Simulation summary

Crystal & Case & Theory & Remark & Shortest bond length Ir-Ir [Å] & Longest bond length Ir-Ir [Å] & Bond length Ir-Cl (to the adsorbate) [Å] & Bond length Ir-Mo (to the adsorbate) [Å] \\
\hline
bare Ir(111) surface & surface Ir atom (bonded to 9 Ir, and to Cl and Mo of the adsorbate; 0.1 Å above the adsorbate-free surface's top heavy atom) beside reacted MoOCl4 (split into Cl3MoO (on Ir) and Cl (on Ir)), surface coverage 0.98 nm⁻² & r²SCAN+rVV10 & other products may be lower & 2.68 & 2.79 & 2.42 & 3.03 \\